First-principles data

compound & system & theory & remark & core-level Ni 2p3/2 binding energy (from the Fermi level, calibrated to one measured line) [eV] & core-level Ni 2p3/2 binding-energy shift (relative to the substrate's own line) [eV] \\
\hline
bare NiAl(110) & surface Ni atom (bonded to 6 Al and 4 Ni, and to Al of the adsorbate; 0.2 Å below the adsorbate-free surface's top heavy atom; one of 2 alike) beside intact adsorbed AlEt3, coverage 1.08 per nm² & RPBE ΔSCF on r2SCAN+rVV10 geometries & its lab check passed, but had no case like this & 852.63 & -0.24 \\